Simulation summary

With r2SCAN meta-GGA, we obtain for an additional silver atom in the amorphous Al2O3 matrix (defect charge +1, ensemble average over cells) (remark: a learned potential made the glass) a Bader charge of Ag in the initial state of the migration of 0.62 e, a net spin moment at the initial site of the migration path of 0.0 Bohr magnetons, a d_min(Ag–X), X = any atom, migration initial state of 2.29 Å and a strain energy of the amorphous host at the initial state of the hop of 0.36 eV.

Calculations on an excess Ag atom dissolved in P-doped SiO2 glass with P:Si of 1:8 (charge state +1, averaged over the lowest-energy site in each cell) with r2SCAN meta-GGA (remark: the glass is a bond-switching model) yield an electrons lost by Ag according to Bader charge analysis of 0.77 e and a spin moment of the whole cell (N↑ − N↓) of 0.0 Bohr magnetons.